crystal  space group  method  cell volume per atom [Å3/atom]
Sc2Ge2S5  P-3m1, no. 164  rev-vdW-DF2  20.7
SnGe2O6  C2, no. 5  r²SCAN  14.7